DFT results

In the lab, the interface of SiO2 with ZnS shows a valence band offset of 2.8 eV (ZnS's edge is the higher, (111) face). When the cubic ZnS(110)/trigonal SiO<sub>2</sub>(10-10) interface is calculated with r2SCAN+rVV10 with HSE06 band edges, the valence band lineup (ZnS measured from SiO<sub>2</sub>) is 2.48 eV and the conduction band lineup (ZnS measured from SiO<sub>2</sub>) is -1.99 eV.

We ran HSE06 on the ZnGeP<sub>2</sub>(110)/ZnSiAs<sub>2</sub>(110) interface (remark: not checked against measurements) and found that its valence band lineup (ZnGeP<sub>2</sub> measured from ZnSiAs<sub>2</sub>) is -0.24 eV and its conduction band lineup (ZnGeP<sub>2</sub> measured from ZnSiAs<sub>2</sub>) is -0.07 eV.

We ran r2SCAN with hybrid band edges on an amorphous B<sub>0.5</sub>Ga<sub>0.5</sub>O<sub>0.91</sub>N<sub>0.39</sub>/Ge gate stack (remark: a learned potential made the glass; this method failed its lab check) and found that its conduction band lineup (B<sub>0.5</sub>Ga<sub>0.5</sub>O<sub>0.91</sub>N<sub>0.39</sub> measured from Ge) is 2.144 eV and its valence band lineup (Ge measured from B<sub>0.5</sub>Ga<sub>0.5</sub>O<sub>0.91</sub>N<sub>0.39</sub>) is 2.695 eV.

When a GaAs/In<sub>0.125</sub>Ga<sub>0.875</sub>As<sub>0.9375</sub>P<sub>0.0625</sub> heterostructure grown on GaAs(110) is calculated with HSE06 + SOC, the conduction band lineup (In<sub>0.125</sub>Ga<sub>0.875</sub>As<sub>0.9375</sub>P<sub>0.0625</sub> measured from GaAs) is -0.091 eV, the valence band lineup (GaAs measured from In<sub>0.125</sub>Ga<sub>0.875</sub>As<sub>0.9375</sub>P<sub>0.0625</sub>) is -0.038 eV, the calculated bandgap of GaAs is 1.304 eV and the calculated bandgap of In<sub>0.125</sub>Ga<sub>0.875</sub>As<sub>0.9375</sub>P<sub>0.0625</sub> is 1.176 eV.